ωB97X-D3(BJ) predicts that gaseous NbPhCl4 (name: tetrachloro(phenyl)niobium) has a zero-point energy of 2.629 eV.